Calculated properties

Q: What does r2SCAN give for a substitutional calcium impurity at the gallium site paired with a substitutional boron impurity at the gallium site (CaGa–BGa) in wurtzite gallium(III) nitride in P6₃mc, No. 186?
A: The lowest energy found at a separation of 4.5 Å relative to the nearest-neighbor pair (charge state -1) is 0.37 eV.

Task: estimate the r2SCAN result for F on O's site next to Zn on In's site in bixbyite In2O3 in Ia-3.
Answer: lowest energy found at a separation of 4.78 Å relative to the nearest-neighbor pair (charge state 0) 0.41 eV and lowest energy found at a separation of 4.98 Å relative to the nearest-neighbor pair (charge state 0) 0.40 eV

Task: estimate the r2SCAN result for a substitutional phosphorus impurity at the silicon site paired with a substitutional carbon impurity at the silicon site (PSi–CSi) in zinc blende SiGe (ordered alloy) (remark: C_Si–P_Si(+1) can rearrange into a lower defect).
Answer: lowest energy found at a separation of 5.55 Å relative to the nearest-neighbor pair (charge state +1) -0.01 eV

Task: estimate the r2SCAN result for a substitutional calcium impurity at the hafnium site paired with a substitutional carbon impurity at the oxygen site (CaHf–CO) in monoclinic hafnium dioxide.
Answer: lowest energy found at a separation of 4.6 Å relative to the nearest-neighbor pair (charge state -4) -0.86 eV and lowest energy found at a separation of 4.92 Å relative to the nearest-neighbor pair (charge state -4) -1.01 eV

Task: estimate the r2SCAN result for a substitutional nitrogen impurity at the oxygen site paired with a substitutional aluminum impurity at the gallium site (NO–AlGa) in beta-gallia in C2/m, No. 12.
Answer: lowest energy found at a separation of 3.64 Å relative to the nearest-neighbor pair (charge state -1) -0.20 eV

Q: What does r2SCAN give for a substitutional gallium impurity paired with a substitutional boron impurity (GaGe–BGe) in diamond-cubic germanium?
A: The lowest energy found at a separation of 4.01 Å relative to the nearest-neighbor pair (charge state -2) is -0.08 eV, the lowest energy found at a separation of 4.71 Å relative to the nearest-neighbor pair (charge state -2) is -0.09 eV and the lowest energy found at a separation of 5.68 Å relative to the nearest-neighbor pair (charge state -2) is -0.14 eV.

Task: estimate the r2SCAN result for a substitutional titanium impurity at the zirconium site paired with a substitutional hafnium impurity at the zirconium site (TiZr–HfZr) in monoclinic zirconium oxide.
Answer: lowest energy found at a separation of 4.56 Å relative to the nearest-neighbor pair (charge state 0) 0.00 eV

Q: What does r2SCAN give for S on As's site next to S on As's site in zinc-blende GaAs in F-43m?
A: The lowest energy found at a separation of 5.67 Å relative to the nearest-neighbor pair (charge state +2) is -0.10 eV.

Task: estimate the r2SCAN result for a substitutional tin impurity at the indium site paired with a substitutional oxygen impurity at the phosphorus site (SnIn–OP) in cubic indium(III) phosphide in F4̄3m, No. 216.
Answer: lowest energy found at a separation of 4.9 Å relative to the nearest-neighbor pair (charge state +2) -0.36 eV

Task: estimate the r2SCAN result for a zinc antisite on the gallium site paired with a substitutional tin impurity at the indium site (ZnGa–SnIn) in indium gallium zinc oxide in P2/m, No. 10 (ordered alloy).
Answer: lowest energy found at a separation of 4.9 Å relative to the nearest-neighbor pair (charge state 0) 0.05 eV and lowest energy found at a separation of 4.91 Å relative to the nearest-neighbor pair (charge state 0) 0.04 eV

Q: What does r2SCAN give for a substitutional scandium impurity at the aluminum site paired with a substitutional germanium impurity at the aluminum site (ScAl–GeAl) in wurtzite aluminium nitride in P6₃mc, No. 186?
A: The lowest energy found at a separation of 4.37 Å relative to the nearest-neighbor pair (charge state +1) is 0.00 eV.